Simulation summary

MEAM (force field) predicts that MnCo4Ni3 [P-4m2] (remark: without LO-TO splitting) has an ω$_{max}$(Γ) of 304 cm-1.
PBE predicts that intermetallic Ru$_2$RhNi [P3m1] (remark: without LO-TO splitting) has an ω$_{max}$(Γ) of 266 cm-1.